DFT results

We ran CCSD(T)//PBE0-D3(BJ) on the gas-phase reaction YCp2(SH) → YCp2 + SH (remark: not checked against measurements; the program warned about an electronic state) and found that its enthalpy of bond dissociation at 298 K is 416.4 kJ/mol.
When the gas-phase reaction InCl3(PMe3) → InCl3 + PMe3 is calculated with PBE0-D3(BJ) (remark: this method missed its lab check), the enthalpy of bond dissociation at 298 K is 149.2 kJ/mol and the reaction entropy at 298 K and 1 bar is 147 J/(mol K).
When the gas-phase reaction SiMe3(NEtMe) → SiMe2(NEtMe) + Me is calculated with r2SCAN-D4//PBE0-D3(BJ), the enthalpy of bond dissociation at 298 K is 346.6 kJ/mol.
When the gas-phase reaction Si(nPr)F3 → SiF3 + nPr is calculated with ωB97M(2)//PBE0-D3(BJ), the enthalpy of bond dissociation at 298 K is 414.7 kJ/mol.
When the gas-phase reaction InCl2(OtBu) → InCl2 + OtBu is calculated with ωB97M-V//PBE0-D3(BJ) (remark: not checked against measurements), the enthalpy of bond dissociation at 298 K is 295.3 kJ/mol, the reaction Gibbs free energy at 298 K and 1 bar is 241 kJ/mol, the reaction Gibbs free energy at 500 K and 1 bar is 201 kJ/mol and the reaction Gibbs free energy at 700 K and 1 bar is 161 kJ/mol.
When the gas-phase reaction Sn(iPr-amd)2 → Sn(iPr-amd) + iPr-amd (iPr-amd: N,N'-diisopropylacetamidinato) is calculated with r2SCAN-D4//PBE0-D3(BJ) (remark: not checked against measurements), the enthalpy of bond dissociation at 298 K is 280.8 kJ/mol.
When the gas-phase reaction MoO2Br2 → MoOBr2 + O is calculated with ωB97M-V//PBE0-D3(BJ) (remark: not checked against measurements; unsure, as CCSD(T) disagrees), the enthalpy of bond dissociation at 298 K is 557.5 kJ/mol, the reaction Gibbs free energy at 298 K and 1 bar is 510 kJ/mol, the reaction Gibbs free energy at 500 K and 1 bar is 478 kJ/mol and the reaction Gibbs free energy at 700 K and 1 bar is 446 kJ/mol.
We ran ωB97M-V//PBE0-D3(BJ) on the gas-phase reaction SeH(NiPr2) → SeH + NiPr2 (remark: not checked against measurements) and found that its enthalpy of bond dissociation at 298 K is 187.7 kJ/mol, its reaction Gibbs free energy at 298 K and 1 bar is 138 kJ/mol, its reaction Gibbs free energy at 500 K and 1 bar is 105 kJ/mol and its reaction Gibbs free energy at 700 K and 1 bar is 71 kJ/mol.
We ran PBE0-D3(BJ) on the gas-phase reaction WF5(NCO) → WF5 + NCO (remark: not checked against measurements) and found that its enthalpy of bond dissociation at 298 K is 363.1 kJ/mol and its reaction entropy at 298 K and 1 bar is 195 J/(mol K).
When the gas-phase reaction LaF2 → LaF + F is calculated with ωB97M-V//PBE0-D3(BJ) (remark: not checked against measurements; spin-contaminated), the enthalpy of bond dissociation at 298 K is 644.7 kJ/mol, the reaction Gibbs free energy at 298 K and 1 bar is 614 kJ/mol, the reaction Gibbs free energy at 500 K and 1 bar is 593 kJ/mol and the reaction Gibbs free energy at 700 K and 1 bar is 571 kJ/mol.
When the gas-phase reaction Pt(C5Me5)2 → Pt(C5Me5) + C5Me5 is calculated with PBE0-D3(BJ) (remark: not checked against measurements), the enthalpy of bond dissociation at 298 K is 323.0 kJ/mol and the reaction entropy at 298 K and 1 bar is 248 J/(mol K).
We ran CCSD(T)//PBE0-D3(BJ) on the gas-phase reaction SiHMe(OEt)2 → SiHMe(OEt) + OEt (remark: not checked against measurements) and found that its enthalpy of bond dissociation at 298 K is 504.7 kJ/mol.